According to our DFT code (LDA, charged gate), the CN/Si2Ge1/CN slab at +2% strain and a sheet electron density of 2.0×10¹³ cm⁻² has a Stark contribution to the band-gap shift of -89 meV.
At the VASP (PBE, rigid bands) level, CN|Si3|H at +2% strain with 20×10¹² electrons per cm² shows a Stark contribution to the band-gap shift of 5 meV.
At the VASP (PBE, rigid bands) level, CH3|Si4|CH3 at +1% strain with 19×10¹² electrons per cm² shows a Stark contribution to the band-gap shift of -36 meV, a gate bias of 3.13 V and a capacitive equivalent thickness of 1.73 nm.
According to r2SCAN meta-GGA, H|Ge1Si1|H at −1% strain with 8.5×10¹² holes per cm² has a Stark contribution to the band-gap shift of 60 meV.
According to VASP (PBE, rigid bands), Cl/Si3/H under 1% tensile strain at a hole density of 1.65×10¹³ cm⁻² has a Stark contribution to the band-gap shift of 22 meV.
At the DFT code (LDA, charged gate) level, CN|Si1Ge1|Br at −1.5% strain with 20×10¹² electrons per cm² shows a Stark contribution to the band-gap shift of -68 meV and a capacitive equivalent thickness of 1.67 nm.
At the DFT code (LDA, charged gate) level, the Br/Ge4/H stack (4.5E12 electrons/cm²) shows a Stark contribution to the band-gap shift of 28 meV, a gate bias of -0.536 V and a capacitive equivalent thickness of 2.02 nm.
According to VASP (PBE, rigid bands), Br|Si4|Cl at −1% strain with 22×10¹² holes per cm² has a Stark contribution to the band-gap shift of -31 meV, a gate bias of -2.14 V and a capacitive equivalent thickness of 1.50 nm.
At the r2SCAN meta-GGA level, the H–Si3–Br film compressed by 1.5% and hole-doped to 8×10¹² cm⁻² shows a Stark contribution to the band-gap shift of -60 meV.
According to VASP (PBE, rigid bands), H|Si4|Cl at −1% strain with 15×10¹² electrons per cm² has a Stark contribution to the band-gap shift of -74 meV, a gate bias of 2.10 V and a capacitive equivalent thickness of 1.77 nm.
At the r2SCAN meta-GGA level, Cl|Si2|H at +2% strain with 20×10¹² electrons per cm² shows a Stark contribution to the band-gap shift of 20 meV.
At the DFT code (LDA, rigid bands) level, Cl|Ge4Si2|H at −3% strain with 12×10¹² electrons per cm² shows a Stark contribution to the band-gap shift of 173 meV and a capacitive equivalent thickness of 1.64 nm.
According to our DFT code (LDA, charged gate), H|Ge2Si2|CN at +3% strain with 14.5×10¹² holes per cm² has a Stark contribution to the band-gap shift of 19 meV.
At the DFT code (LDA, rigid bands) level, F|Si2Ge1|H at +2.6% strain with 15×10¹² electrons per cm² shows a Stark contribution to the band-gap shift of -32 meV.
At the r2SCAN meta-GGA level, the H/Si2/H film (ε = +2.1%, p_s = 2.5×10¹³ cm⁻²) shows a Stark contribution to the band-gap shift of -6 meV and a capacitive equivalent thickness of 1.70 nm.
According to our DFT code (LDA, charged gate), the Br/Si3/H slab under 3% tensile strain at a hole density of 2.4×10¹³ cm⁻² has a Stark contribution to the band-gap shift of 35 meV and a capacitive equivalent thickness of 1.36 nm.
At the VASP (PBE, rigid bands) level, H|Si5|H at −1.2% strain with 8×10¹² holes per cm² shows a Stark contribution to the band-gap shift of -48 meV.
At the VASP (PBE, rigid bands) level, H|Si3|Cl at −2.5% strain with 16×10¹² electrons per cm² shows a Stark contribution to the band-gap shift of -45 meV, a gate bias of 2.35 V and a capacitive equivalent thickness of 1.71 nm.
At the DFT code (LDA, rigid bands) level, the H–Si2–H thin film at a strain of −1% and a hole concentration of 1.5 × 10¹³ cm⁻² shows a Stark contribution to the band-gap shift of -5 meV, a gate bias of -1.53 V and a capacitive equivalent thickness of 1.68 nm.
At the VASP (PBE, rigid bands) level, H|Si2|Br at −0.1% strain with 20×10¹² holes per cm² shows a Stark contribution to the band-gap shift of -41 meV, a gate bias of -1.60 V and a capacitive equivalent thickness of 1.68 nm.
According to our DFT code (LDA, rigid bands), H/Si3/H (strain ε = −1%, electron density n_s = 1.5×10¹³ cm⁻²) has a Stark contribution to the band-gap shift of -13 meV and a capacitive equivalent thickness of 1.71 nm.
According to r2SCAN meta-GGA, H|Si5Ge1|CH3 with 15.5×10¹² electrons per cm² has a Stark contribution to the band-gap shift of -242 meV.
According to VASP (PBE, rigid bands), Br|Ge3Si2|Br with 20×10¹² electrons per cm² has a Stark contribution to the band-gap shift of 146 meV and a capacitive equivalent thickness of 1.48 nm.
At the r2SCAN meta-GGA level, H|Si3|Br at −2% strain with 19.5×10¹² electrons per cm² shows a Stark contribution to the band-gap shift of -59 meV.
According to our DFT code (LDA, rigid bands), the F–Ge3–Br film compressed by 1.5% and hole-doped to 8×10¹² cm⁻² has a Stark contribution to the band-gap shift of -29 meV.
According to r2SCAN meta-GGA, Br|Si3|H at +1% strain with 24×10¹² electrons per cm² has a Stark contribution to the band-gap shift of 32 meV, a gate bias of 1.66 V and a capacitive equivalent thickness of 1.43 nm.
According to our DFT code (LDA, charged gate), H|Si6|H at −2.8% strain with 8×10¹² holes per cm² has a Stark contribution to the band-gap shift of -69 meV.